SrPbSn₂O₆ (R3, No. 146), +1.6% [0001] uniaxial strain, lateral dimensions fixed
functional: GLLB-SC
computed minimum direct band gap: 4.621 eV

IrRu (Pm-3m)
functional: WC
net spin moment: 0.37 μB/atom

V₂MoAu (P4/nmm, No. 129)
functional: MACE-MPA-0 (machine-learned potential)
mean atomic volume: 15.1 Å^3/atom

CoZnSn2O6 (R3)
functional: SevenNet-l3i5 (machine-learned potential)
remark: without LO-TO splitting
ω_max(Γ): 564 cm-1

YZn2Ge (P4/mmm), +0.8% biaxial strain in the (001) plane
functional: PET-OMAD-S (machine-learned potential)
total energy per atom referenced to zero strain: 1.184 meV atom⁻¹
mean in-plane stress σ∥ (positive = tensile): 1.279 GPa

BaZnGa₃ (I4̄m2, No. 119)
functional: PBEsol
C33: 88.17 GPa
C44: 45.39 GPa
free-carrier plasma energy averaged over all directions: 5.032 eV
Drude ħω_p (ab-plane component): 5.230 eV
intraband plasma energy for polarisation parallel to the c axis: 4.613 eV
orientationally averaged ρλ figure of merit: 15.60 10⁻¹⁶ Ω m²

Co₅In₃ (Im3̄m, No. 229)
functional: PBEsol
C44: 95.80 GPa
highest zone-center phonon frequency of the computed cell: 270.2 cm-1
maximum spin magnetic moment on a single atom: 1.911 μ_B
Poisson's ratio νH in the Hill approximation: 0.331
aggregate compressional wave velocity VP: 4.976 km/s
speed of sound (shear waves, polycrystal): 2.499 km/s

Sc₂WMo (P4mm, No. 99)
functional: r²SCAN-L
computed Eg: 0.00 eV

Zn₇Se₅Te₂ (R3m, No. 160)
functional: HSE06
computed Eg: 1.51 eV

4H-zinc monosulfide, shear strain of +2.25% between the [11̄00] and [112̄0] directions
functional: r²SCAN
computed minimum direct band gap: 2.688 eV
expt.: unstrained ZnS (4H, P63mc): band gap 3.85 eV

RbAg₅ (P6/mmm, No. 191)
functional: PET-MAD-S 1.6 (machine-learned potential)
C44: 27.26 GPa
Poisson's ratio νH in the Hill approximation: 0.313
aggregate compressional wave velocity VP: 3.216 km/s
speed of sound (shear waves, polycrystal): 1.677 km/s
θD from elastic constants: 197.3 K

InSnIBr2 (C2/m)
functional: HSE06
mean nearest-neighbor distance dNN(I): 3.216 Å
mean nearest-neighbor distance dNN(Br): 2.860 Å

InAl₂N₃ (P3m1, No. 156), +2.25% biaxial strain in (101̄0), no Poisson relaxation
functional: AK13
average electronic part of the relative permittivity: 5.010
isotropically averaged refractive index n(λ → ∞): 2.238

Ca₂RhNiGe₂ (P4̄m2, No. 115)
functional: PET-OMat-S (machine-learned potential)
remark: without LO-TO splitting
ω_max(Γ): 229 cm-1

BaSr₂ZrAl₂O₉ (P3̄m1, No. 164), (0001)-plane biaxial strain: +1%
functional: PBEsol
lowest zone-center optical phonon frequency (negative if imaginary): 103.9 cm-1

ZrVGe (I4/mmm, No. 139)
functional: r²SCAN+SOC
N(E) within ~0.4 eV of EF: 0.576 states/eV per atom

NaAuS₂ (P4/mbm, No. 127)
functional: PBEsol
C44: -2.69 GPa

tetrachloroplumbane (PbCl₄) (I4̄2m, No. 121)
functional: HSE06+D3
remark: without LO-TO splitting
ω_max(Γ): 340 cm-1

BaSrMo2O8 (Pm)
functional: HSE06+BSE
exciton binding energy (lowest direct state): 2.349 eV
excitation energy of the lowest-lying bright excitonic state: 4.434 eV
real part of the complex refractive index at 589 nm with excitonic effects: 1.927

Cd₄Se₃Te (Cm, No. 8)
functional: optB88-vdW
mean atomic volume: 31.7 Å^3/atom

CaScLi2Ga2 (P-3m1)
functional: r²SCAN
remark: without LO-TO splitting
ω_max(Γ): 408 cm-1

Sc₃AlN₄ (R3̄m, No. 166)
functional: HSE03
computed Eg: 1.03 eV

NbWTi₂Si₄ (Pmm2, No. 25)
functional: PET-MAD-S 1.6 (machine-learned potential)
lowest zone-center optical phonon frequency (negative if imaginary): -63.02 cm-1

Hg3SSe2 (Cc)
functional: r²SCAN
cell parameter a: 7.465 Å
lattice constant b: 12.94 Å
c lattice constant: 7.462 Å
density ρ: 7.736 g/cc
mean nearest-neighbour (NN) spacing: 2.604 Å
lattice angle β of the conventional cell: 109.4 degrees